Task: estimate the LAK on r2SCAN geometries result for an O atom (bonded to 2 In and 1 Ga; 3.82 Å from the defect) at an O vacancy holding two H (charge +2; as one H on metal and a hydroxyl; the missing O was bonded to 1 In, 1 Ga and 1 Zn; nearest metals Zn at 1.9 Å, In at 2.1 Å, Ga at 2.7 Å, Zn at 3.4 Å and Zn at 3.4 Å) in low-density amorphous InGaZnO4 (5.53 g/cm³) (remark: such values missed their lab check; a learned potential made the glass).
Answer: ¹⁷O C_Q 3.45 MHz

Task: estimate the HSE06 on r2SCAN geometries result for an O atom (bonded to 1 In, 2 Ga and 1 Zn at 1.84 to 2.25 Å) in amorphous In-Ga-Zn oxide (In:Ga:Zn = 1:2:1) (defect-free, quenched sample 3) (remark: such values missed their lab check; a learned potential made the glass).
Answer: ¹⁷O C_Q 2.57 MHz

Task: estimate the LAK on r2SCAN geometries result for an O atom (bonded to 1 In, 1 Ga and 2 Zn; 3.28 Å from the defect) at an O vacancy (charge 0; the missing O was bonded to 1 In and 2 Ga; nearest metals In at 1.5 Å, Ga at 1.7 Å, Ga at 2.8 Å, Zn at 3.2 Å and Zn at 3.3 Å) in non-crystalline In–Ga–Zn oxide with [In]:[Ga]:[Zn] = 2:1:1 (remark: such values missed their lab check; a learned potential made the glass).
Answer: ¹⁷O C_Q 2.56 MHz

Q: What does r²SCAN give for an O atom (bonded to 2 In and 2 Ga; to 1 In and 2 Ga without the defect; 2.70 Å from the defect) at an O vacancy holding one H (charge +1; as H on metal; the missing O was bonded to 3 In and 1 Ga; nearest metals Ga at 1.8 Å, In at 2.3 Å, In at 2.4 Å, In at 2.8 Å and In at 3.7 Å) in non-crystalline In-Ga oxide of metal composition In:Ga = 3:1 (remark: such values missed their lab check; a learned potential made the glass)?
A: The ¹⁷O C_Q is -4.04 MHz and the asymmetry η_Q of the quadrupole coupling tensor is 0.59.